Simulation summary

Formula; Symmetry; Functional; CIE L*; CIELAB red-green coordinate a*; b*; CIE 1976 a,b chroma
Y3Al3Sn2; #63; r2SCAN meta-GGA; 76; 2; -1; 2
LaRh6GeSb3; #187; r2SCAN meta-GGA; 78; -4; 3; 5
MgWIr2; #123; r2SCAN meta-GGA; 82; 1; 5; 5
AgCu3Ni4O12; #204; r2SCAN+U; 64; 5; 4; 6